Simulation summary

bare W(110), reaction [S]* + Hf(NEtMe)4 → NEtMe* + [S]Hf(NEtMe)3* (Hf(NEtMe)4 = tetrakis(ethylmethylamido)hafnium) at a full inhibitor layer of butanethiol (bound by BuSH → C4H9* + S* + ½ H2; 2.7 per nm²), 1.48 nm² cell by r²SCAN+rVV10 (remark: an unconfirmed saddle) → net Bader charge of the reacting W atom at the TS 0.20 e, net Bader charge of the reacting S atom at the TS -0.89 e, net Bader charge of the reacting Hf atom at the TS 2.41 e, net Bader charge of the reacting N atom at the TS -1.22 e